Calculated properties

formula & symmetry & method & result & experimental value \\
\hline
HgTe (mercury(II) telluride) & P4$_{2}$/mnm, no. 136 & GGA-PBEsol & density ρ 7.435 g cm⁻³; avg. NN distance r$_{NN}$ 2.794 Å; a 7.982 Å; lattice constant c 4.602 Å; average distance d$_{avg}$ from Hg to the 4 nearest atoms 2.832 Å & HgTe (F-43m): density = 8.081 g/cm³ (single crystal, 290 K) \\
Cu$_{2}$ZrS$_{3}$ & C2/m, no. 12 & r²SCAN & density ρ 4.626 g cm⁻³; avg. NN distance r$_{NN}$ 2.297 Å; a 18.42 Å; b-axis lattice constant 3.752 Å; lattice constant c 6.569 Å; lattice angle β of the conventional cell 95.88 ° & - \\
Au3Zn5Cu3 & Cm & r²SCAN & density ρ 11.84 g cm⁻³; avg. NN distance r$_{NN}$ 2.658 Å; a 8.716 Å; b-axis lattice constant 3.713 Å; lattice constant c 9.950 Å; lattice angle β of the conventional cell 105.2 ° & - \\
BaSrCo3O5 & Imm2 & GGA-PBEsol & density ρ 6.367 g cm⁻³; avg. NN distance r$_{NN}$ 2.056 Å; a 3.591 Å; b-axis lattice constant 3.961 Å; lattice constant c 17.67 Å; average distance d$_{avg}$ from Sr to the 8 nearest atoms 2.679 Å & - \\